First-principles data

one Mo atom on free-standing pristine monolayer 1T-PtSe2 was studied in r²SCAN+rVV10 (remark: this method missed its lab check; may not be converged; at its deepest site the atom has taken the place of one Pt, which it pushed off), where its binding energy (at its deepest site, against the free atom, positive if bound) equals 3.77 eV and its energy relative to bulk Mo (at its deepest site) equals 2.22 eV.

the gas-phase ion-pair formation e⁻ + Sn(allyl)Me3 → Sn(allyl)Me2⁺ + CH3⁻ + e⁻ was studied in CCSD(T)//ωB97X-D3(BJ) (remark: not checked against measurements), where its thermochemical threshold energy at 0 K equals 9.04 eV.

Within RPBE//rev-vdW-DF2, the reaction ScCp2Cl* → Sc(cyclo[CCHCHCHCH])CpCl* + H* on Al/Sc-terminated Al3Sc(111) precovered with 2.5 (Cp) per nm² (2.03 nm² cell) (remark: the surface itself rearranges) is found to have an energy of the transition state less that on the clean surface, both relative to the gas of 1.24 eV.

Within r²SCAN, a Ga atom (with a share of the trapped electrons; neighbours O at 1.87, 1.99 and 2.07 Å; nearest metal In at 2.62 Å; 1.78 Å from the defect) at an O vacancy holding one H (charge -1; as H on metal; the missing O was bonded to 2 In and 1 Ga; nearest metals In at 1.6 Å, Ga at 1.8 Å, In at 2.5 Å, Ga at 3.1 Å and Ga at 3.3 Å) in a-In-Ga-O (cation ratio In:Ga = 1:2) (remark: a learned potential made the glass; metals trap two of the electrons, and in HSE06 such forms are almost never as stable as charge +1) is found to have a gain of s electrons in the atom's sphere (relative to the same atom without the defect) of 0.16.

Sc-doped polar orthorhombic HfO₂ (Pca2₁) with Sc on 6.25% of cation sites and charge-compensating vacancies on 1.56% of O sites (biaxially strained (+1%) (001) film, single Hf₃₀Sc₂O₆₃ SQS, coherent polarization reversal by exchange of the polar and nonpolar spacer layers) was studied in GGA-PBEsol (remark: not checked against measurements), where its switching barrier equals 36.5 meV per formula unit, its energy of the reversed state relative to the start, with the dopants left in place equals 10.0 meV per formula unit and its spontaneous polarization (half the charge switched along c) equals 47.5 μC/cm².

Within DD-PBE0, interstitial fluorine in amorphous indium gallium zinc oxide (In:Ga:Zn = 1:2:1) (site where it relaxes to a fluoride ion in charge state -1, d(F–Zn) = 1.97, 2.10 Å, d(F–Ga) = 1.99 Å, E_F = E_CBM, μ_F = ½E(F₂)) (remark: a learned potential made the glass; not checked against measurements; one site in one model) is found to have a formation energy (charge -1) of -3.72 eV.

Au diffusion by exchange with a vacancy in Rh-Al compound RhAl (space group Pm3̄m) (on the Al sublattice, in a pair with one Al vacancy) was studied in optB86b-vdW on r²SCAN geometries (remark: not checked against measurements), where its solute-vacancy binding energy (positive if they attract) equals -0.10 eV.

HCOOH* + Cl* → HCOO* + HCl* over Mo(321) at an Cl precoverage of 7.2 per nm² (lateral cell area: 1.11 nm²) was studied in RPBE//rev-vdW-DF2 (remark: the layer rearranges into a higher form than its reference, and a lower one may exist; the barrier may be too high, as the path starts above the reactants' lowest state), where its activation barrier from the separately adsorbed reactants equals 1.59 eV.

Y at the Zn position in magnesium zinc oxide MgZnO₂ (space group Pmc2₁) (alloy with ordered site occupancies) was studied in HSE (remark: a further charge may be stable; this method missed its lab check), where its highest stable charge equals 1 e and its lowest stable charge equals 0.00 e.

An O atom (of a hydroxyl; neighbours Zn at 2.09 Å (which has 4 O), In at 2.19 Å (5 O), In at 2.28 Å (5 O); H at 1.016 Å; 1.02 Å from the defect) at interstitial H (charge -1; as a hydroxyl; nearest metals Zn at 2.5 Å, In at 2.7 Å, In at 2.9 Å, In at 2.9 Å and In at 3.1 Å) in a-In-Zn-O (cation ratio In:Zn = 5:1) was studied in HSE06 on r²SCAN geometries (remark: such values missed their lab check; a learned potential made the glass; it may ionize in a larger cell; metals trap two of the electrons, and in HSE06 such forms are almost never as stable as charge +1; includes a lasting rearrangement of the glass), where its quadrupole coupling C_Q of ¹⁷O equals -4.07 MHz and its field-gradient asymmetry η equals 0.37.

Within r²SCAN, the C-N pair (C(O)–N(O)) in baddeleyite (ZrO₂) (charge +2, at a 3-fold site of O, C1 symmetry, atom: the defect's C, with 1 N and 2 Zr as neighbours) is found to have a single-atom (Einstein) wavenumber (stiffest axis, with all other atoms held) of 1299 cm-1, a single-atom (Einstein) wavenumber (middle axis, with all other atoms held) of 498 cm-1 and a single-atom (Einstein) wavenumber (softest axis, with all other atoms held) of 358 cm-1.

Within r²SCAN ΔSCF on r²SCAN+rVV10 geometries, an O atom (bonded to S; accepting an H bond from O) of intact adsorbed SOCl2 on hydroxylated monoclinic HfO2(-111), with 2.3 terminal OH and 2.3 bridging OH per nm² (coverage 0.76 per nm²) (remark: its lab check passed, but had no case like this; partly dissociated, with a bond stretched by over 18%; at best metastable, as a reacted form is lower) is found to have a core-level O 1s binding energy (from the vacuum level of the adsorbate-free surface, calibrated to one measured line) of 536.75 eV, a core-level O 1s binding-energy shift (relative to the substrate's own line) of 1.55 eV, an initial-state part of the O 1s shift (relative to the substrate's own line) of 0.93 eV and a final-state (screening) part of the O 1s shift (relative to the substrate's own line) of 0.62 eV.